MACE-MPA-0 (machine-learned potential) run on InAlB2N4 in I-42m finished: E_f = -0.44 eV atom⁻¹
r2SCAN-L run on HfTi₃Si₂ in Fmm2 finished: density of states within about 0.2 eV of the Fermi energy = 0.475 states/eV per atom